NbO₄Zr(110) slab (I4₁md), 4.8 Å thick film; r²SCAN; surface energy σ: 1.17 J/m²
Pt₄V (C2/m), Mn incorporated on the vanadium sublattice (Mn_V), 1 out of 6; r²SCAN (remark: doubtful); length of lattice vector a: 8.744 Å; b-axis length: 3.900 Å; c lattice constant: 6.181 Å; average distance from the dopant site to its 12 nearest neighbors: 2.773 Å; ΔV_atom/V_atom: 0.961 %
Ge₂Ni₃Pt (P4mm), Ga incorporated on the Ge sublattice (Ga_Ge) (next to 5 Ni and 4 Pt), 1 out of 8; GAM (remark: doubtful: it includes the strain energy of another functional's geometry); substitution energy E_sub: -0.42 eV
Pt₂Te₃ (R3̄m), Sn incorporated on the Pt sublattice (Sn_Pt) (next to 6 Te), 1 out of 16; HSE (remark: doubtful: it includes the strain energy of another functional's geometry); substitution energy E_sub: 1.52 eV
MoTa₂(100) slab (C2/m), 12.0 Å thick film; GGA-PBEsol; work function φ: 4.02 eV
ordered Hf₀.₅Ti₁.₅C (P6₃/mmc), neutral antisite Ti on the Hf sublattice (Ti_Hf), 48-atom host supercell; r²SCAN+SOC; DOS within ~0.4 eV of E_F: 0.598 states/eV per atom
V2CrMn (Fm-3m); HISS; DOS within ~0.2 eV of E_F: 0.623 states/eV per atom; average band velocity magnitude at E_F: 4.851 10⁵ m/s
Co₂FeNi₂ (R3̄m); SevenNet-l3i5 (machine-learned potential) (remark: without LO-TO splitting); ω_max(Γ): 370 cm⁻¹
trirutile MgO₆Ta₂, Pt incorporated on the Mg sublattice (Pt_Mg), 1 out of 4; GGA-PBEsol; substitution energy E_sub: 6.97 eV
V₂W (Fd3̄m), Mn incorporated on the vanadium sublattice (Mn_V), 1 out of 16; GGA-PBEsol; DOS within ~0.4 eV of E_F: 0.823 states/eV per atom
In2TeS (Pmn21), (110) surface, 12.5 Å film; AM05 (remark: doubtful: it includes the strain energy of another functional's geometry); surface energy σ: 0.11 J/m²
FeLaSi₃(100) slab (I4mm), 6.2 Å thick film; GGA-PBEsol; work function φ: 3.93 eV
Ag₅Au₃In₄ (P3m1), neutral antisite Ag on the In sublattice (Ag_In) (site 2 of 4), 48-atom supercell, referenced to the pure elements; GGA-PBEsol; formation enthalpy: -0.18 eV
Ba₃S₅Si (P4̄3m); HSE; E_f: -1.82 eV atom⁻¹
GaLa₂Ni₂(100) slab (P4/mbm), 10.8 Å thick film; GGA-PBEsol; DOS within ~0.2 eV of E_F: 0.813 states/eV per atom
AlCo₂Ir(110) slab (P4/mmm), 3.7 Å thick film; GGA-PBEsol; net magnetization: 0.69 μB/atom